DFT results

Q: What does DFT-PBEsol give for N diffusion along the Σ3 (111)[1-10] symmetric tilt grain boundary in bcc Ta (remark: the same calculation in r2SCAN missed its lab check)?
A: The energy change on segregation from the lowest-energy site in bulk Ta (negative if energetically favourable) is -0.68 eV.